[r²SCAN] ThCu2P2(10-12) slab (P-3m1): E_surf = 0.8 J/m²